Crystal	Case	Functional	Remark	A_iso(¹¹⁵In) [MHz]	b(¹¹⁵In) (A∥ = a + 2b) [MHz]
c-In2O3	Ga-N pair (GaIn–NO), charge 0, spin 1/2, on the In site with 6 O at a mean 2.19 Å, about C1 symmetry, nucleus: In with 6 O at 2.13 to 2.23 Å, 4.19 Å from the atom with the most spin	r²SCAN on HSE06 geometries	the isotropic part lacks core polarization	-15.3	0.75